Computed values

[PBEsol] Co3Fe (110) in Pmmm, #47, t_film = 8.0 Å: net magnetization = 1.87 Bohr magnetons per atom
[PBEsol] In2BP2As (100) in I-4m2, #119, t_film = 3.8 Å: electron affinity = 4.09 eV
[r2SCAN+rVV10] ordered Zr0.5Ti0.5O2 (001) in P21, #4, t_film = 5.1 Å (remark: doubtful: it includes the strain energy of another functional's geometry): surface energy = 2.60 J/m²
[PBE+D3(BJ)] ordered Hf0.5Ti0.5SSe in P2/m, #10, sheet, 2-layer-thick film: D(E) averaged from about 0.2 eV below to about 0.2 eV above E_F = 0.118 states/eV per atom
[PBE+D3] ordered In0.6Ga0.4P0.6As0.4 (11-20) in R3m, #160, t_film = 8.2 Å: electron affinity = 3.93 eV
[PBEsol] ordered Ge0.5Si0.5O2 in I41md, #109, indium-on-germanium substitution, 1 out of 6: length of lattice vector a = 6.160 Å, c-axis lattice parameter = 5.642 Å, average distance from the impurity site to the 6 nearest atoms = 2.044 Å, relative variation of the volume per atom = 3.385 %
[PBEsol] In2PSb in P3m1: length of lattice vector a = 4.368 Å, c-axis lattice parameter = 7.220 Å
[r2SCAN+D3(BJ)] ordered InTe0.5Se0.5 in Pmn21, #31, sheet, 2-layer-thick film: energy of cleavage = 0.24 J/m²
[PBEsol] ordered W0.5Mo0.5Si2 (110) in P4/mmm, #123, t_film = 9.0 Å: work function Φ = 4.38 eV
[PBE+rVV10L] Ni2MgSn in Fm-3m (remark: doubtful: it includes the strain energy of another functional's geometry): formation energy from the elements = -0.29 eV/atom
[PBE] ordered AlSb0.75P0.25 in P-43m, #215, tellurium-on-antimony substitution, 1 out of 12: length of lattice vector a = 6.049 Å, average distance from the impurity site to the 4 nearest atoms = 2.763 Å, relative variation of the volume per atom = 0.262 %
[PBE] corundum-type V2O3, neutral missing oxygen atom, supercell of 40 atoms, under vanadium-rich conditions: formation energy E_f = 1.30 eV